Simulation summary

When an O atom (in C3CoNO4; bonded to C; O-C 1.17 Å) of reacted Co(CO)3(NO) (split into C2CoNO3 (on Ir) and CO (on Ir and O)) on Ir(111) with a quarter monolayer of O adsorbed at fcc hollows in a (2×2) pattern (areal coverage of 0.98 per square nanometer) is calculated with RPBE ΔSCF on r2SCAN+rVV10 geometries (remark: not checked against measurements; other products may be lower), the O 1s binding energy shift relative to O bonded to C in gas-phase Co(CO)₃(NO) (work function of the adsorbate-free surface added) is -3.38 eV.
We ran HSE06 ΔSCF on r2SCAN geometries on an O atom (neighbours Ga at 1.86 Å (which has 5 O), Ga at 1.91 Å (5 O), Zn at 2.03 Å (4 O); 2.8 Å from the defect) at an O vacancy holding one H (charge +1; as H on metal; the missing O was bonded to 1 In, 1 Ga and 1 Zn; nearest metals In at 1.7 Å, Zn at 2.1 Å, Ga at 2.4 Å, In at 3.2 Å and In at 3.4 Å) in amorphous In-Ga-Zn-O (In:Ga:Zn = 2:3:1) (remark: not checked against measurements; a learned potential made the glass; includes a lasting rearrangement of the glass; without the cell's charged background, about 0.2 eV higher per unit of positive charge) and found that its oxygen 1s core-level binding energy minus its mean value in the film without defects is -0.11 eV.
When an O atom (bonded to 3 Si at 1.74 to 1.97 Å; 2.3 Å from the defect's centre; 1.4 Å into the amorphous SiO2 from the interface at the N face (000-1) of GaN) at an O vacancy (charge 0; 2.7 Å into the amorphous SiO2 from the interface at the N face (000-1) of GaN) in a stack of SiO₂ on polar-face GaN is calculated with HSE06 ΔSCF (remark: atoms' shifts narrowly missed their lab check; one small model of the interface), the ΔEB(O 1s) referenced to the average line position inside the a-SiO₂ layer without the defect is 1.00 eV.
We ran PBEsol ΔSCF on r2SCAN geometries on a nearest-neighbor Sr_Hf–Liᵢ pair in m-HfO₂ (charge -1, atom: O with 1 Li at 1.92 Å, 3 Hf at 2.15 to 2.24 Å and 1 Sr at 2.51 Å, 1.9 Å from the defect) (remark: such values missed their lab check) and found that its O 1s BE shift referenced to the same crystallographic site in the pristine host is -0.47 eV and its O 1s XPS chemical shift vs. the mean of all oxygen sites in the defect-free crystal is -0.23 eV.